Computed values

1. Fe2Hf (Fd-3m), NSP calculation: GGA-PBEsol lattice constant a 6.781 angstrom, crystallographic density Dx 12.36 g/cc, mean nearest-neighbor separation 2.535 angstrom [experiment: Fe2Hf (C15, Fd-3m): a = 7.028 Å (298 K)]
2. BiRuO3 (P4mm): GGA-PBEsol lattice constant a 4.037 angstrom, length of lattice vector c 3.849 angstrom, crystallographic density Dx 9.479 g/cc, mean nearest-neighbor separation 2.058 angstrom
3. Zn4ZrSrSb4 (P2/m), (001) in-plane biaxial strain of +3%: GGA-PBEsol lattice constant a 7.178 angstrom, cell length b 4.621 angstrom, length of lattice vector c 7.393 angstrom, crystallographic density Dx 6.284 g/cc, mean nearest-neighbor separation 2.754 angstrom, shortest Sb–neighbor distance in the first coordination shell 2.648 angstrom
4. NbZrHf2N4 (Cmmm): r2SCAN meta-GGA lattice constant a 6.376 angstrom, cell length b 9.034 angstrom, length of lattice vector c 3.191 angstrom, crystallographic density Dx 10.79 g/cc, mean nearest-neighbor separation 2.253 angstrom, shortest N–neighbor distance in the first coordination shell 2.251 angstrom
5. Co3CAs (Cmcm): GGA-PBE lattice constant a 2.992 angstrom, cell length b 9.794 angstrom, length of lattice vector c 7.152 angstrom
6. Al2Ga4Sb2PN3 (Pm): GGA-PBEsol lattice constant a 6.994 angstrom, cell length b 3.335 angstrom, length of lattice vector c 9.369 angstrom, crystallographic density Dx 4.940 g/cc, mean nearest-neighbor separation 2.080 angstrom, lattice parameter β (conventional cell) 92.91 deg
7. Mg2PbI6 (R3m), uniaxial [0001] strain of -1.6%: PBE+D3(BJ) lattice constant a 4.239 angstrom, length of lattice vector c 61.78 angstrom, crystallographic density Dx 5.270 g/cc, mean nearest-neighbor separation 3.025 angstrom, shortest I–neighbor distance in the first coordination shell 2.939 angstrom, maximum first-shell bond length around iodine 3.197 angstrom
8. AgCuS2 (P21/c), +0.75% biaxial strain in the (001) plane: GGA-PBE lattice constant a 5.640 angstrom, cell length b 4.769 angstrom, length of lattice vector c 6.048 angstrom, crystallographic density Dx 4.925 g/cc, mean nearest-neighbor separation 2.320 angstrom, shortest S–neighbor distance in the first coordination shell 2.274 angstrom
9. CuBiC2O6 (R-3): GGA-PBEsol lattice constant a 4.937 angstrom, length of lattice vector c 16.20 angstrom, crystallographic density Dx 5.720 g/cc, mean nearest-neighbor separation 1.497 angstrom
10. Ga5AlP3As3 (Pmm2), -1% uniaxial strain along [001]: GGA-PBEsol lattice constant a 3.940 angstrom, cell length b 3.941 angstrom, length of lattice vector c 16.47 angstrom, crystallographic density Dx 4.503 g/cc, mean nearest-neighbor separation 2.396 angstrom, shortest Ga–neighbor distance in the first coordination shell 2.369 angstrom
11. rutile titania (P42/mnm), under an applied pressure of 5 GPa: GGA-PBE lattice constant a 4.604 angstrom, length of lattice vector c 2.958 angstrom, crystallographic density Dx 4.231 g/cc, mean nearest-neighbor separation 1.953 angstrom [experiment: TiO2 (rutile, P42/mnm) at ambient pressure: a = 4.584, c = 2.953 Å, density 4.24 g/cm³]
12. Ga4InP2Sb3 (R3m): GGA-PBEsol lattice constant a 4.197 angstrom, length of lattice vector c 51.43 angstrom, crystallographic density Dx 5.212 g/cc, mean nearest-neighbor separation 2.490 angstrom, shortest In–neighbor distance in the first coordination shell 2.562 angstrom, maximum first-shell bond length around indium 2.820 angstrom